compound; case; functional; remark; result
pristine (111) facet of Rh; ordered monolayer of the phosphonic acid C10H6F17O3P (R-PO(OH)2 → RPO3H* + ½ H2, R = 1H,1H,2H,2H-perfluorodecyl), 3.22 molecules per nm², 2 per cell; optB88-vdW on rev-vdW-DF2 geometries; "this kind of calculation missed its lab check; such changes were mostly too negative; noisy by about 0.05 eV"; change in work function on coating -0.63 eV
pristine (110) facet of Nb; ordered monolayer of the amine C4H11N (R-NH2 → RNH2*, R = butyl), 3.72 molecules per nm², 2 per cell; rev-vdW-DF2; "this kind of calculation missed its lab check; such changes were mostly too negative"; change in work function on coating -2.34 eV
pristine (100) face of ZrN; ordered monolayer of the phosphonic acid C12H27O3P (R-PO(OH)2 → RPO3H* + ½ H2, R = dodecyl), 4.77 molecules per nm², 1 per cell; rev-vdW-DF2; "this kind of calculation missed its lab check; such changes were mostly too negative"; change in work function on coating 0.18 eV
bare β-Ga2O3(010); ordered monolayer of C6H6O (R-OH → RO* + H*, R = phenyl, H* on a surface anion), 1.46 molecules per nm², 1 per cell; BEEF-vdW on rev-vdW-DF2 geometries; "this kind of calculation missed its lab check; such changes were mostly too negative; includes a rearrangement of the surface"; change in work function on coating (the step in the vacuum level, with no band bending) -0.13 eV
pristine (100) facet of Cu; ordered monolayer of the alcohol C8H18O (R-OH → RO* + ½ H2, R = octyl), 3.94 molecules per nm², 1 per cell; rev-vdW-DF2; "this kind of calculation missed its lab check; such changes were mostly too negative"; change in work function on coating -1.52 eV
pristine (10-10) face of AlN; ordered monolayer of the phosphonic acid C12H24F3O3P (R-PO(OH)2 → RPO3H* + H*, R = 12,12,12-trifluorododecyl, H* on a surface anion), 3.24 molecules per nm², 1 per cell; optB88-vdW on rev-vdW-DF2 geometries; "this kind of calculation missed its lab check; such changes were mostly too negative; protons moved, so the layer isn't quite the equation's product"; change in work function on coating (the step in the vacuum level, with no band bending) 1.53 eV
pristine (110) face of NiAl; ordered monolayer of the thiol C6H5F9S (R-SH → RS* + ½ H2, R = 1H,1H,2H,2H-perfluorohexyl), 3.46 molecules per nm², 2 per cell; r2SCAN+rVV10 on rev-vdW-DF2 geometries; "this kind of calculation missed its lab check; such changes were mostly too negative"; change in work function on coating -0.04 eV
bare rutile SnO2(110); ordered monolayer of the carboxylic acid C5H10O2 (R-COOH → RCOO* + H*, R = butyl, H* on a surface anion), 4.66 molecules per nm², 2 per cell; r2SCAN+rVV10 on rev-vdW-DF2 geometries; "this kind of calculation missed its lab check; sensitive to the slab's thickness; such changes were mostly too negative; not every molecule is bonded to the surface; protons moved, so the layer isn't quite the equation's product"; change in work function on coating (the step in the vacuum level, with no band bending) -2.19 eV
pristine (111) facet of Ir; ordered monolayer of the sulfonic acid C8H18O3S (R-SO3H → RSO3* + ½ H2, R = octyl), 3.93 molecules per nm², 1 per cell; optB88-vdW on rev-vdW-DF2 geometries; "this kind of calculation missed its lab check; such changes were mostly too negative; noisy by about 0.05 eV"; change in work function on coating -0.33 eV
bare rutile TiO2(110); ordered monolayer of the carboxylic acid C12H25NO2 (R-COOH → RCOO* + H*, R = 11-aminoundecyl, H* on a surface anion), 5.23 molecules per nm², 2 per cell; rev-vdW-DF2; "this kind of calculation missed its lab check; sensitive to the slab's thickness; such changes were mostly too negative; not every molecule is bonded to the surface; protons moved, so the layer isn't quite the equation's product"; change in work function on coating (the step in the vacuum level, with no band bending) -2.16 eV
pristine (0001) facet of Ru; ordered monolayer of the sulfonic acid C10H5F17O3S (R-SO3H → RSO3* + ½ H2, R = 1H,1H,2H,2H-perfluorodecyl), 2.27 molecules per nm², 1 per cell; BEEF-vdW on rev-vdW-DF2 geometries; "this kind of calculation missed its lab check; such changes were mostly too negative"; change in work function on coating -0.64 eV
bare tetragonal SrTiO3(001), SrO-ended; ordered monolayer of the thiol C10H5F17S (R-SH → RS* + H*, R = 1H,1H,2H,2H-perfluorodecyl, H* on a surface anion), 2.2 molecules per nm², 2 per cell; r2SCAN+rVV10 on rev-vdW-DF2 geometries; "this kind of calculation missed its lab check; such changes were mostly too negative"; change in work function on coating (the step in the vacuum level, with no band bending) 1.99 eV